First-principles data

r2SCAN+rVV10 predicts that the band of the rock of CH3 bonded to N (mixed with the bend of OH bonded to Si; the higher in wavenumber of 2 such; one mode per cell) at the reacting site after the step O-HfCl3* + MeNH2 → O-HfCl2(NHMe)* + HCl (earlier: HfCl4 binds at O-H and loses Cl as HCl) on OH-terminated α-cristobalite SiO2(101) with 4.9 single Si-OH groups per nm² (cell area 1.6 nm²) (remark: the product may have lower forms) has a share of the named motion in the band of 57 %.
r2SCAN+rVV10 gives the band of the antisymmetric deformation of CH3 bonded to C (2 modes per cell) at the reacting site after the step Pt(MeCp)Me3 → Pt(MeCp)Me2* + Me* on Ru(0001), with a quarter layer of O in hcp hollows (2×2) (cell area 1.0 nm²) (remark: the product may have lower forms) a share of the named motion in the band of 79 %.
r2SCAN+rVV10 gives the band of the rock of CH3 bonded to Si (mixed with the antisymmetric Si-C stretch of CH3 bonded to Si; the 3rd highest in wavenumber of 3 such; 3 modes per cell) at the reacting site after the step SiMe3Cl → SiMe3* + Cl* on bare (-111) surface of monoclinic HfO2 (cell area 1.3 nm²) (remark: the product may have lower forms) a share of the named motion in the band of 65 %.